Calculated properties

beta-MgMoO4, Cd_Mo (site 1 of 2), 1 out of 4
functional: PBEsol
lattice parameter a: 10.98 Å
b lattice parameter: 9.256 Å
length of lattice vector c: 6.836 Å
⟨d⟩ from the doped site to its 4 NNs: 2.279 Å
ΔV/V (per-atom volumes): 2.472 %

(0 1 0)-oriented SrAg2GaSn surface (Imm2, no. 44), thickness t = 9.0 Å
functional: LDA
work function φ: 3.92 eV

Co2Ni3As2, (010)-oriented film, thickness: approx. 11 Å, indexing: ordered cell, substitution: Mn for outermost Co
functional: PBEsol
total magnetic moment per atom: 0.50 μB per atom

LaAu2AgAl2 (P-3m1), (10-10) surface, 11.5 Å film
functional: r2SCAN
computed band gap Eg: 0.00 eV

La6CoTe2 (P31m, no. 157), Y_La (13-fold site), 1 out of 18
functional: PBEsol
electronic density of states near the Fermi level (within about 0.4 eV): 1.013 states/eV per atom

Rh2O3(II)-type Al2O3, Ni_Al, 1 out of 16
functional: HSE06
energy of substitution: 5.37 eV

Sc6Ag5Cu (Immm, no. 71), O_i⁰, vs. pure elements, 24 atoms/cell
functional: MACE-MPA-0 (machine-learned potential)
formation energy E_f: -4.44 eV

(10-10)-oriented Y2Pd6Sb3 surface (P-62m, no. 189), thickness t = 13.1 Å
functional: HSE06
electronic density of states near the Fermi level (within about 0.2 eV): 0.336 states/eV per atom